Calculated properties

| Formula | Symmetry | Functional | Formation energy from the elements [eV atom⁻¹] |
|---|---|---|---|
| Ag4 S1 Se1 Te4 Ti2 | Cm, monoclinic | PET-MAD-S 1.6 (machine-learned potential) | -0.5 |